gaseous GaC8ClH19N in the saturated vapor over solid Ga2(NEt2)2(tBu)2Cl2, molecular crystal in the P-1 structure, primitive cell of 1 formula unit
functional: PBE0-D4//rev-vdW-DF2
remark: the same calculation in rev-vdW-DF2 missed its lab check on differences between like compounds; melting and decomposition are ignored; this method overstates metal-organics' vapor pressures, on average over tenfold; a very soft mode may overstate the entropy and pressure
mole fraction (at the temperature where the vapor pressure is 1 Torr): 1.6e-05

gaseous CuC7H12N3 in the saturated vapor over solid Cu2(C7H12N3)2 (C7H12N3 has SMILES C1CN=C2[N-]CCCN2C1), molecular solid, P21/c, 2 f.u. per primitive cell
functional: r2SCAN+rVV10//rev-vdW-DF2
remark: the same calculation in rev-vdW-DF2 missed its lab check on differences between like compounds; melting and decomposition are ignored; a very soft mode may overstate the entropy and pressure
mole fraction (at the temperature where the vapor pressure is 1 Torr): 1.8e-13